Computed values

crystal & symmetry & functional & theoretical band gap [eV] \\
\hline
MgZn₈ & I4/mmm, tetragonal & r2SCAN+SOC & 0.00 \\